Task: estimate the LMBJ result for NaAgIn2Te4 (I-42m).
Answer: calculated band gap 1.06 eV

Q: What does r2SCAN meta-GGA give for the point defect Rh_Ga (q = 0) (next to 4 Fe and 8 Rh) in FeRh4AuGa2 (P4/mmm) (32-atom simulation cell) (remark: doubtful: it relaxed to a cell whose proportions differ from the given one's by over 8%)?
A: The density of states within about 0.4 eV of the Fermi level is 0.598 states/eV per atom, the spin polarisation near the Fermi level is -23.09 %, the net spin moment of the cell is 21.07 μB and the largest spin moment on one atom is 3.469 μB.

Q: What does HSE06 hybrid DFT give for a Ni6In2C(111) slab (Fm-3m) (thickness t = 13.0 Å)?
A: The work function is 4.80 eV.

Task: estimate the HSE12s result for a MgLa2Al(110) slab (Fm-3m) (thickness t = 10.8 Å).
Answer: work function 3.11 eV

Q: What does r²SCAN+SOC give for ordered TiTa0.5Nb0.5N2 (I4/mmm)?
A: The volume is 10.1 Å³/atom.

Q: What does r2SCAN meta-GGA give for the (100) surface of Rb2NaMnF6 (I4/mmm) (11.7 Å film)?
A: The electron affinity is 4.30 eV.

Q: What does GGA-PBEsol give for MgCd3Te2Se2 (Cmm2)?
A: The volume is 30.7 Å³/atom.

Q: What does HLE17 give for Ga2SnBi2 (I4/mmm)?
A: The density of states within about 0.2 eV of the Fermi level is 0.467 states/eV per atom.